Q: What does r²SCAN+rVV10 on rev-vdW-DF2 geometries give for an ordered monolayer of the carboxylic acid C19H38O2 (R-COOH → RCOO* + H*, R = octadecyl, H* on a surface anion) on wurtzite ZnO, clean (10-10) surface (remark: this kind of calculation missed its lab check)?
A: The SAM packing density with the lowest energy per adsorbate (2.98 vs 3.98 vs 4.47) is 2.98 molecules/nm².